Computed values

With LAK on r2SCAN geometries, we obtain for an O atom (bonded to 2 Ga and 1 Zn; 3.45 Å from the defect) at interstitial H (charge +1; as a hydroxyl; nearest metals Ga at 2.4 Å, Ga at 2.4 Å, Ga at 2.5 Å, Ga at 2.9 Å and Zn at 3.1 Å) in amorphous Ga-Zn oxide (Ga:Zn = 5:1) (remark: such values missed their lab check; a learned potential made the glass) an oxygen-17 quadrupolar coupling C_Q of 4.95 MHz.

With HSE06 ΔSCF on r2SCAN+rVV10 geometries, we obtain for a C atom (in a molecule with no bond to the surface; bonded to 2 H, N and C; one of 2 alike) of intact adsorbed SiH3(NEt2) on α-cristobalite SiO2(101) slab with single (Q3) silanols at a coverage of 4.9 nm⁻² (areal coverage of 0.61 per square nanometer) (remark: not checked against measurements) a core-level C 1s binding-energy shift (relative to C bonded to 2 H, N and C in gaseous SiH3(NEt2)) of -0.23 eV.

With r2SCAN-D4/SMD//B3LYP-D4, we obtain for H3PO4-induced splitting of SiF3-OSi(OH)3 (SiO2 model cluster) at its Si–O bond with H3O⁺ as co-reactant under aqueous conditions (cluster + 3 explicit waters, 1 mol dm⁻³ etchant as a preassociated complex, alternative path no. 2, associative) (remark: this method missed its lab check) an activation free energy at 25 °C (largest rise from the reactants or any earlier minimum) of 64.2 kJ/mol.

With harmonic transition-state theory on r2SCAN+rVV10//rev-vdW-DF2, we obtain for the reaction Rh(acac)(cod)* → Rh(acac)* + cod* on Rh(211) precovered with 7.9 O per nm² (1.78 nm² cell, acac: acetylacetonate, cod: 1,5-cyclooctadiene) (remark: the same calculation in rev-vdW-DF2 missed its lab check on clean surfaces' barriers; the surface itself rearranges; DFT didn't follow the whole path; the slab's lower magnetic state isn't used; may be too fast, as any rise to the separated fragments isn't counted) a log10 k_f(200 °C) in s⁻¹ of -1.2, a log10 k_f(300 °C) in s⁻¹ of 1.5 and a log10 k_f(400 °C) in s⁻¹ of 3.4.

With ωB97M-V//ωB97X-D3(BJ), we obtain for MoCl3F2 + HF → MoCl2F3 + HCl (gas-phase protonolysis) (remark: this method missed its lab check on activation energies; the saddle lies below the separated products) an enthalpy of the doublet transition state relative to the separated reactants at 298 K of -11.1 kJ/mol.

With r2SCAN+rVV10, we obtain for a Cl atom (bonded to 3 Ru of the surface; one of 2 alike) of reacted WCl6 (split into Cl4W (on Ru) and 2 × Cl (on Ru)) on clean Ru(0001) (areal coverage of 0.99 per square nanometer) (remark: other products may be lower) a minimum Cl–Ru bond distance to the substrate of 2.44 angstrom, a largest Cl(adsorbate)–Ru(surface) bond distance of 2.50 angstrom and a z − z(top heavy atom of the adsorbate-free surface) of 1.9 angstrom.

With HSE06 on r2SCAN geometries, we obtain for a Ga atom (bonded to 4 O; 3.93 Å from the defect) at interstitial H (charge +1; as a hydroxyl; nearest metals Ga at 2.3 Å, Zn at 2.5 Å, Ga at 2.7 Å, In at 2.7 Å and Ga at 3.0 Å) in amorphous indium gallium zinc oxide with an atomic ratio of In:Ga:Zn = 3:2:1 (remark: such values missed their lab check; a learned potential made the glass) a nuclear quadrupole coupling constant C_Q of ⁷¹Ga of -18.7 MHz.

With HISS, we obtain for vanadium substituting for lanthanum in A-lanthanum oxide (net spin moment: 0 μB for charge +2, 1 μB for charge +1) (remark: this method missed its lab check) a (+2/+1) level relative to the valence band maximum of 2.55 eV and a (+2/+1) level's depth below the conduction band minimum of 3.35 eV.

Calculations on the 8-formula-unit BaTiO3 perovskite supercell with 2 Ca substituted for Ba and 2 Hf for Ti (single quasirandom configuration, fully relaxed at zero pressure) with LDA (remark: not checked against measurements) yield an energy with respect to 0.75 BaTiO3 + 0.25 CaHfO3 in their perovskite phases of 143.4 meV per formula unit.

With r2SCAN with half a core hole, we obtain for an O atom (neighbours Ga at 1.96 Å (which has 4 O), In at 2.21 Å (5 O), In at 2.21 Å (5 O), In at 2.23 Å (6 O)) in InGaZnO4 (amorphous, low density, 5.53 g/cm³) (quenched, defect-free, sample ID 8, 1 eV broadening applied, energy calibrant: measured ZnO peak) (remark: such values missed their lab check; a learned potential made the glass) an oxygen K-edge XAS onset (0.25 Mb cross-section threshold) of 531.79 eV, an O K-edge XAS centroid (528–548 eV) of 538.57 eV, an energy position of peak 1 of 4 in the O K-edge X-ray absorption near-edge structure of 533.8 eV, an energy of the 2nd of 4 maxima in the oxygen K-edge X-ray absorption spectrum of 537.5 eV, an E_peak (O K-edge absorption, peak 3 of 4) of 538.9 eV and an O K-edge XANES peak energy (peak 4 of 4) of 546.2 eV.

With rev-vdW-DF2//r2SCAN+rVV10, we obtain for the reaction Co* + F* + Hhfac(g) → Co(hfac)* + HF(g) at a top Co atom (originally bonded to 5 F) on CoF2 (110) surface (lateral cell area of 1.25 nm²) (remark: not checked against measurements; its electronic state is in doubt) a reaction energy of the ligand uptake step of -0.66 eV.

Calculations on vanadium substituting for tin in rutile tin dioxide (charge 0, spin 1/2, about D2h symmetry, nucleus: O with 1 V at 1.95 Å and 2 Sn at 2.10 Å, 1.95 Å from the atom with the most spin, mean of 2 alike) with HSE06 yield an oxygen-17 hyperfine interaction tensor eigenvalue closest to zero of 2.72 MHz, a principal component of A(¹⁷O) with the second-largest magnitude of 4.13 MHz, a ¹⁷O A-tensor eigenvalue of largest magnitude of 6.16 MHz and an A_iso^core(¹⁷O) of -3.44 MHz.